Simulation summary

We ran r2SCAN+rVV10 on an atomically thin sheet of FeGeOSe (space group Pca2₁, No. 29) (2-layer stack) (remark: not the ground state; doubtful: the cells may differ in a second way, such as a distortion that only some of them made, so their differences needn't come from the stated change) and found that its electron affinity is 4.23 eV. We ran AM05 on Al₂U₃Si₃ (space group I4cm, No. 108) and found that its density of states within about 0.4 eV of the Fermi level is 1.786 states/eV per atom. We ran r²SCAN on the (110) surface of ScTiCu4Al2 (space group I41/amd) (6.4 Å film) and found that its work function is 4.09 eV. When Ti4N2AsSb (space group P-6m2) is calculated with r²SCAN, the density of states within about 0.4 eV of the Fermi level is 0.494 states/eV per atom. We ran GGA-PBEsol on a neutral N-site vacancy (site 2 of 3) in Al₂InN₃ (space group Cc, No. 9) (36-atom supercell) and found that its net spin moment of the cell is 0.926 μB and its largest spin moment on one atom is 0.036 μB. We ran HLE17 on SrAg2Te2 (space group I4/mmm) and found that its hole mass (harmonic mean over directions) is 0.506 m_e. We ran r2SCAN+SOC on a neutral interstitial C atom in InPt₆Nb (space group P4/mmm, No. 123) (32-site supercell, all Δμ = 0 relative to the elemental phases) (remark: doubtful: it includes the strain energy of another functional's geometry) and found that its formation energy is 4.17 eV. We ran GGA-PBEsol on a neutral Au-site vacancy (next to 3 Ge) in Au₅Ba₄Ge₃ (space group Cm, No. 8) (36-site supercell, all Δμ = 0 relative to the elemental phases) and found that its formation energy is 1.64 eV. We ran r2SCAN+D3(BJ) on an atomically thin sheet of vanadium diselenide (space group Cmce, No. 64) (4-layer stack) and found that its ionization potential is 5.56 eV. When an atomically thin sheet of SnVS₂Se₂ (space group P2/m, No. 10) (2-layer stack) is calculated with PBEsol+DMFT, the largest lasting moment of a d shell in the paramagnet is 0.783 μB and the largest instantaneous moment of a d shell is 1.915 μB. When NaRbO (space group P4/nmm, No. 129) is calculated with GGA-PBEsol, the volume is 17.8 Å³/atom. When Rh₂MoTi₃ (space group P3̄m1, No. 164) is calculated with HSE (remark: doubtful: it includes the strain energy of another functional's geometry), the formation energy is -0.80 eV/atom. When a Cr atom occupying a Ga lattice site in rocksalt gallium(III) nitride (on 1 of 27 sublattice sites) is calculated with HSE, the calculated widest gap near the Fermi level is 2.122 eV, the calculated gap between filled and empty levels is 2.122 eV, the net spin moment of the cell is 3 μB and the largest spin moment on one atom is 2.693 μB. In the lab, undoped GaN (hexagonal (C6v)) shows a band gap of 3.5 eV (single crystal, direct). We ran PET-OMat-S (machine-learned potential) on the (100) surface of SnGe4Si (space group I-4m2) (8.2 Å film, hydrogen-capped) and found that its surface energy relative to the bulk and H2 molecules is 0.222 J/m². We ran PBEsol+DMFT on a neutral Cu-on-Al antisite (next to 6 Al, 3 Co and 3 Cu) in CoCuAl4 (space group P3m1) (24-atom cell) and found that its largest lasting moment of a d shell in the paramagnet is 0.361 μB and its largest instantaneous moment of a d shell is 1.406 μB. We ran SevenNet-l3i5 (machine-learned potential) on ZnLaSi (space group P6₃/mmc, No. 194) and found that its bulk modulus is 71 GPa. We ran GGA-PBEsol on Nb₂HfSr₃O₉ (space group P4/mmm, No. 123) and found that its density of states within about 0.4 eV of the Fermi level is 0.170 states/eV per atom. When a Be atom occupying a Si lattice site (4-fold site) in BaSi₄O₉ (space group P6̄c2, No. 188) (on 1 of 8 sublattice sites) is calculated with GGA-PBEsol, the calculated widest gap near the Fermi level is 4.097 eV and the calculated gap between filled and empty levels is 0.000 eV. We ran GGA-PBEsol on a Cl atom occupying a S lattice site (site 3 of 3) in a sheet of Pt₂S₃Se (on 1 of 18 sublattice sites) (remark: doubtful) and found that its work function is 4.91 eV. When the Pd₃Pt₅ (1 1 0) surface (space group P4/mmm, No. 123) (9.8 Å thin film) is calculated with HSE, the work function is 5.50 eV. When a Zn atom occupying an As lattice site in SnAu₂Ba₂As (space group P6̄m2, No. 187) (on 1 of 4 sublattice sites) is calculated with r²SCAN (remark: doubtful), the substitution energy is 1.35 eV. When a neutral B interstitial in IrAu2Zn5 (space group C2/m) (32-atom cell, from the pure elements) is calculated with HSE (remark: doubtful: it includes the strain energy of another functional's geometry), the formation energy is 1.44 eV. We ran GGA-PBEsol on the (10-11) surface of Ta6Ni7 (space group R-3m) (12.3 Å film) and found that its surface energy is 3.04 J/m2. When FePt4Pd (space group P4/mmm) is calculated with PBEsol+DMFT, the largest lasting moment of a d shell in the paramagnet is 2.607 μB and the largest instantaneous moment of a d shell is 2.837 μB. When Mo₂WNbSi₂Ge₆ (space group Imm2, No. 44) is calculated with WC (remark: doubtful: it includes the strain energy of another functional's geometry), the formation energy is -0.23 eV/atom. We ran r²SCAN on SnCsSe₃ (space group P1̄, No. 2) and found that its volume is 36.4 Å³/atom. When a Mn atom occupying an Os lattice site in OsHCl₆ (space group C2/m, No. 12) (on 1 of 4 sublattice sites) is calculated with SCAN+rVV10, the net spin moment of the cell is 0.972 μB and the largest spin moment on one atom is 2.741 μB. When an atomically thin sheet of Pd₂Te₂SeS (space group P3m1, No. 156) (layer number N = 1) is calculated with HSE06+D3(BJ), the calculated band gap is 0.00 eV. We ran DFT-LDA on the (110) surface of Ba2CaWO6 (space group Fm-3m) (11.8 Å film) and found that its electron affinity is 2.67 eV. When Al₇RhRu₆ (space group P4/mmm, No. 123) is calculated with r²SCAN, the elastic constant C33 is 355.7 GPa, the elastic constant C44 is 130.0 GPa and the Poisson's ratio (Hill average) is 0.273. We ran r2SCAN+D3(BJ) on As substituting for Se in CdZn3S3Se (space group Pmm2) (1 in 4) (remark: doubtful) and found that its net spin moment of the cell is 0.260 μB and its largest spin moment on one atom is 0.061 μB. When a neutral Sc antisite on the Zn site (next to 8 Sc, 3 Si and 3 Zn) in Zn₃Sc₄Si (space group R3̄m, No. 166) (32-site supercell, all Δμ = 0 relative to the elemental phases) is calculated with optB88-vdW (remark: doubtful: it includes the strain energy of another functional's geometry), the formation energy is 1.32 eV.